Computed values

With DFT (PBEsol), we obtain for GePt5 (space group C2/m) a lowest zone-center optical phonon frequency (negative if imaginary) of 55.00 cm-1.
With PET-MAD-S 1.6 (machine-learned potential), we obtain for GaNbO4 (space group C2/m) ((010) biaxial strain, ε = +1.5%) a lowest zone-center optical phonon frequency (negative if imaginary) of 112.7 cm-1.
Calculations on In2NV6 (space group Fm-3m) with hybrid DFT (HSE06) yield a lowest zone-center optical phonon frequency (negative if imaginary) of 120.1 cm-1.
Calculations on O4Sn3Zn (space group Amm2) ((001) biaxial strain, ε = -2%) with r2SCAN+D3(BJ) yield a lowest zone-center optical phonon frequency (negative if imaginary) of 78.68 cm-1.
With Hartree-Fock, we obtain for FeHf2LiO6 (space group R3) a lowest zone-center optical phonon frequency (negative if imaginary) of 132.5 cm-1.
With DFT (PBEsol), we obtain for Ag4Cd (space group Immm) a lowest zone-center optical phonon frequency (negative if imaginary) of 56.19 cm-1.
Calculations on CoNi2Ru2 (space group Immm) with PET-OMat-S (machine-learned potential) yield a lowest zone-center optical phonon frequency (negative if imaginary) of 113.8 cm-1.
Calculations on Ir6SiGe (space group I-42m) with PET-MAD-S 1.6 (machine-learned potential) yield a lowest zone-center optical phonon frequency (negative if imaginary) of 45.23 cm-1.
With hybrid DFT (HSE06), we obtain for Cd2HgS2Te (space group Imm2) a lowest zone-center optical phonon frequency (negative if imaginary) of 33.61 cm-1.
Calculations on AuCuPt2 (space group P4/mmm) with DFT (PBEsol) yield a lowest zone-center optical phonon frequency (negative if imaginary) of 102.3 cm-1.
With DFT (r2SCAN), we obtain for Ag3CsK2Sb2 (space group R-3m) a lowest zone-center optical phonon frequency (negative if imaginary) of 48.62 cm-1, a ⟨ε∞⟩ of 7.417 and a zero-frequency electronic refractive index (directional average) of 2.724.
Calculations on Hf2O7Pb2Sr (space group I4/mmm) with DFT (PBEsol) yield a lowest zone-center optical phonon frequency (negative if imaginary) of -96.38 cm-1, a ⟨ε∞⟩ of 5.988, a zero-frequency electronic refractive index (directional average) of 2.447 and a refractive index difference ne − no of -0.042.